Calculated properties

r2SCAN+D3(BJ) predicts that a vanadium substitutional on titanium in S4 Sn1 Ti1 (P-3m1, #164) (1 out of 4) has an a-axis length of 3.534 Å, a unit-cell edge length c of 11.61 Å, an avg. dopant–NN distance (6 neighbors) of 2.419 Å and a relative change in mean atomic volume of -0.836 %. RPBE gives Ba substituting for Sr in tetragonal SrHfO3 (I4/mcm) (1 in 8) (remark: doubtful: it includes the strain energy of another functional's geometry) a substitutional energy of 0.13 eV. PBEsol+D3(BJ) gives S1 Se1 Te2 Zn4 (P-42m, #111) a m$_{e}$* of 0.11 mₑ. DFT-PBE predicts that Fe2 Mn1 Ni7 Pt2 (Pmm2, #25) has a formation energy per atom of -0.16 eV per atom. DFT (LDA) predicts that a neutral tellurium antisite on the tin site in Sn1 Te4 Zr1 (P2/m, #10) (24-atom supercell, referenced to the pure elements) (remark: doubtful: it includes the strain energy of another functional's geometry) has a formation enthalpy of 0.57 eV. DFT-PBEsol gives Al1 Ga1 O3 (11-20) (R3m, #160) (6.2 Å slab) a specific surface energy of 1.50 J/m2. DFT-PBEsol gives Hf1 N2 W1 (P-6m2, #187) a DOS within ~0.2 eV of E$_{F}$ of 0.177 states/eV per atom and a ⟨v$_{F}$⟩ of 2.758 10⁵ m/s. DFT-PBE gives Ge2 Nb1 Ti1 (010) (Cmmm, #65) (7.0 Å slab) a DOS within ~0.2 eV of E$_{F}$ of 0.755 states/eV per atom. DFT-PBE gives Cd3Zn2Se4Te (Cm) a m$_{e}$* of 0.06 mₑ. DFT-PBEsol gives a neutral Cd vacancy (site 3 of 4) in Cd4Zn2S3Se3 (P3m1) (36-atom cell) (remark: doubtful) a total spin magnetic moment of the cell of 0.383 μ_B and a highest spin moment of any atom of 0.069 μ_B. RPBE gives In10Sb3PAs6 (P1) (remark: doubtful: it includes the strain energy of another functional's geometry) an energy of mixing ΔE$_{mix}$ (reference states: In$_{5}$P$_{2}$As$_{3}$ and In$_{5}$Sb$_{2}$As$_{3}$, both in space group C2) of 6.479 meV atom⁻¹. DFT-PBE gives GaAlAsSb (Pm) a volume per atom of 26.9 A^3/atom. SevenNet-l3i5 (machine-learned potential) gives As3 Ga1 In2 (100) (Imm2, #44) (4.2 Å slab) a specific surface energy of 0.39 J/m2. vdW-DF gives the (001) surface of scheelite-type YAsO4 (I41/a) (11.1 Å film) (remark: doubtful: it includes the strain energy of another functional's geometry) a specific surface energy of 0.86 J/m2. DFT-r2SCAN predicts that Bi3 Sb1 Y4 (Pm-3m, #221) has a formation energy per atom of -1.21 eV per atom. DFT-PBEsol predicts that Mo1 N2 Ru1 (11-20) (P6$_{3}$/mmc, #194) (7.1 Å slab) has a specific surface energy of 2.03 J/m2. DFT-r2SCAN predicts that rhombohedral Sb (0001) (R-3m, #166) (7.4 Å slab) has a specific surface energy of 0.16 J/m2. DFT-r2SCAN gives Al1 Ga2 In1 P4 (C2, #5) a calculated band gap E$_{g}$ of 1.45 eV. DFT (LDA) gives C2 Nb1 Ta1 (110) (P4/mmm, #123) (4.4 Å slab) a mean NN distance of 2.109 Å, a z$_{max}$ − z$_{min}$ of the slab's atomic positions of 2.228 Å and a minimum atomic pair distance r$_{min}$ of 2.095 Å. LAK gives a neutral niobium antisite on the phosphorus site (next to 2 Nb and 4 Ta) in Nb1 P2 Ta1 (Imm2, #44) (36-atom supercell, referenced to the pure elements) (remark: doubtful: it includes the strain energy of another functional's geometry) a formation enthalpy of 5.37 eV. DFT-r2SCAN gives an antimony substitutional on titanium in dolomite-type BaB$_{2}$TiO$_{6}$ (R-3, #148) (1 out of 4) a substitutional energy of 7.00 eV. DFT-r2SCAN predicts that the (001) surface of RuO2 (P42/mnm) (7.7 Å film) has an electron work function of 4.41 eV. As measured, RuO2 (P42/mnm) has a work function of 5.1 eV. DFT-PBE gives Ca1 Cl1 Mo1 S2 (100) (I-4m2, #119) (3.8 Å slab) a DOS within ~0.2 eV of E$_{F}$ of 0.870 states/eV per atom. DFT-PBEsol predicts that Al2 Cu1 Ni1 (110) (P4/mmm, #123) (6.1 Å slab) has a calculated band gap E$_{g}$ of 0.00 eV.